First-principles data

[GaCl6]3− in water, singlet state, octahedral geometry
functional: B3LYP-D4/C-PCM with no outer waters
shortest bond distance d(Ga–Cl): 2.441 Å
Ga–Cl bond length (max): 2.450 Å